Calculated properties

Task: estimate the r²SCAN result for Pt substituting for Ir in V2MoIr (space group Fm-3m) (1 in 8).
Answer: density of states within about 0.4 eV of the Fermi level 1.105 states/eV per atom

Q: What does rev-vdW-DF2 give for a (010) film of TiIr (about 8 Å thick ({110} on the underlying tetragonal axes), with Pt for the outermost Ir)?
A: The density of states within about 0.2 eV of the Fermi level is 1.320 states/eV per atom.